DFT results

compound, space group, method, ΔHf [eV per atom]
V3Ga, Cmcm, r2SCAN, -0.25
HLi3O4Po, "P2_1/m, No. 11", r2SCAN+rVV10, -1.68